## Li2SrTl (space group Fm-3m)
r2SCAN meta-GGA results
density: 5.18 g/cm³
cohesive energy: 2.02 eV/atom
states at Fermi level: 0.749 per eV per atom

## TlBiS2 (thallium bismuth sulfide) (space group P4/nmm)
r2SCAN+rVV10 results
density: 7.39 g/cm³
cohesive energy: 3.20 eV/atom

## MgTi2CdC (space group P3m1)
DFT (PBEsol) results
density: 5.10 g/cm³
states at Fermi level: 0.47 per eV per atom

## Ba2ReO5(CN) (space group Pm)
r2SCAN+rVV10 results
density: 5.44 g/cm³
energy above competing phases: 209 meV/atom
cohesive energy: 5.92 eV/atom

## AlAsO4 (aluminum arsenate) (space group I-4)
r2SCAN meta-GGA results
density: 2.82 g/cm³
energy above competing phases: 13 meV/atom
cohesive energy: 5.13 eV/atom
experiment: AlAsO4 (trigonal, P3121): density 3.25 g/cm³ (298 K)

## KSbTe2 (space group P6_3/mmc)
r2SCAN+rVV10 results
density: 4.91 g/cm³
energy above competing phases: 7 meV/atom
cohesive energy: 2.79 eV/atom

## BaMgSbH (space group P3m1)
r2SCAN meta-GGA results
density: 4.58 g/cm³
cohesive energy: 3.07 eV/atom

## YBiXe2F6 (space group Fm-3m)
r2SCAN meta-GGA results
density: 5.83 g/cm³
energy above competing phases: 218 meV/atom
cohesive energy: 3.80 eV/atom

## La5Sn3 (space group I4/mcm)
r2SCAN meta-GGA results
density: 6.53 g/cm³
energy above competing phases: -10 meV/atom
cohesive energy: 4.51 eV/atom
states at Fermi level: 0.83 per eV per atom

## BaMg2GeSi (space group I4mm)
r2SCAN meta-GGA results
density: 3.92 g/cm³
energy above competing phases: 3 meV/atom
cohesive energy: 3.28 eV/atom
states at Fermi level: 0.16 per eV per atom

## Sr2Pd (space group R-3m)
r2SCAN meta-GGA results
density: 3.97 g/cm³
cohesive energy: 2.98 eV/atom
states at Fermi level: 0.352 per eV per atom

## half-Heusler MgNiSb (space group F-43m)
r2SCAN+rVV10 results
density: 6.26 g/cm³
energy above competing phases: -49 meV/atom
cohesive energy: 3.61 eV/atom
states at Fermi level: 0.47 per eV per atom

## Sr3InAs3 (space group Pnma)
r2SCAN meta-GGA results
density: 4.80 g/cm³
energy above competing phases: -29 meV/atom
cohesive energy: 3.55 eV/atom

## Nb5Si3B (space group P6_3/mcm)
r2SCAN meta-GGA results
density: 6.99 g/cm³
energy above competing phases: -6 meV/atom
cohesive energy: 6.57 eV/atom
states at Fermi level: 0.46 per eV per atom

## NbN (niobium nitride) (space group I4_1md)
r2SCAN meta-GGA results
density: 8.17 g/cm³
energy above competing phases: 40 meV/atom
cohesive energy: 6.91 eV/atom
experiment: NbN (fcc, Fm-3m): density 8.4 g/cm³ (298 K); NbN (phase not stated): cohesive energy 7.51 eV per atom

## PbSO4 (lead sulfate) (space group I4_1/a)
DFT (PBEsol) results
density: 6.39 g/cm³
experiment: PbSO4 (anglesite, Pnma): density 6.3 g/cm³ (approximate value)

## CeNBr (space group P4/nmm)
r2SCAN+rVV10 results
density: 6.30 g/cm³
energy above competing phases: -98 meV/atom
cohesive energy: 5.53 eV/atom

## Cs3MoN3 (space group C2/m)
r2SCAN meta-GGA results
density: 4.97 g/cm³
energy above competing phases: 19 meV/atom
cohesive energy: 3.60 eV/atom

## PrAcO2Te (space group P4/nmm)
r2SCAN meta-GGA results
density: 7.52 g/cm³
energy above competing phases: 9 meV/atom

## CsRuPt3P2 (space group I4/mmm)
r2SCAN meta-GGA results
density: 10.12 g/cm³
energy above competing phases: 74 meV/atom
cohesive energy: 4.92 eV/atom
states at Fermi level: 0.56 per eV per atom

## chalcopyrite BeCN2 (space group I-42d)
r2SCAN meta-GGA results
density: 3.34 g/cm³
cohesive energy: 5.71 eV/atom

## CsNa2Sb (space group Fm-3m)
DFT (PBE) results
density: 3.70 g/cm³
energy above competing phases: 53 meV/atom
cohesive energy: 1.76 eV/atom

## CaMg2N2 (space group P-3m1)
vdW-DF3-opt2 results
density: 2.97 g/cm³

## TlReO4 (space group P213), no spin
r2SCAN meta-GGA results
density: 6.62 g/cm³
cohesive energy: 5.14 eV/atom
experiment: TlReO4 (phase not stated): density 6.89 g/cm³